Simulation summary

At the rev-vdW-DF2 level, SiCl adsorbed on Si-terminated hexagonal MoSi2(10-11) shows a shortest adsorbate-surface Si-Si bond length of 2.45 angstrom, a d(Si_ads–Mo_surf), shortest of 2.58 angstrom and a Si-Cl bond length of the adsorbed species of 2.08 angstrom.
According to rev-vdW-DF2, adsorbed SiFCH₃ on the Si termination of C49-TiSi₂(021) (indexed with a < c < b) has a shortest adsorbate-surface Si-Si bond length of 2.40 angstrom, a C-H bond length of the adsorbed species of 1.10 angstrom, a C-Si bond length of the adsorbed species of 1.87 angstrom and a Si-F bond length of the adsorbed species of 1.63 angstrom.